Q: What does r2SCAN give for Cd6Si6O17(OH)2 [P-1]?
A: The number of electrons in occupied 2p states per O atom is 5.2 and the normalized first moment of the occupied O 2p projected density of states about the VBM is -2.85 eV.

Task: estimate the r2SCAN result for Ni4InSi [#26].
Answer: number of electrons in occupied 3d states per Ni atom 8.9, DOS-weighted average of E − EF over occupied Ni 3d states -1.92 eV, number of electrons in occupied 5s states per In atom 1.2, DOS-weighted average of E − EF over occupied In 5s states -6.72 eV, number of electrons in occupied 5p states per In atom 2.5 and DOS-weighted average of E − EF over occupied In 5p states -3.91 eV

Q: What does r²SCAN+rVV10 give for La8Ge3Te4S [#166]?
A: The number of electrons in occupied 5d states per La atom is 2.0, the DOS-weighted average of E − EF over occupied La 5d states is -2.61 eV, the number of electrons in occupied 4f states per La atom is 0.2, the DOS-weighted average of E − EF over occupied La 4f states is -1.94 eV, the number of electrons in occupied 4s states per Ge atom is 1.3 and the DOS-weighted average of E − EF over occupied Ge 4s states is -7.64 eV.

Task: estimate the r2SCAN result for Sc2MgSn3 [#15].
Answer: number of electrons in occupied 3d states per Sc atom 1.9, DOS-weighted average of E − EF over occupied Sc 3d states -1.56 eV, number of electrons in occupied 5s states per Sn atom 1.5, DOS-weighted average of E − EF over occupied Sn 5s states -7.27 eV, number of electrons in occupied 5p states per Sn atom 3.1 and DOS-weighted average of E − EF over occupied Sn 5p states -2.60 eV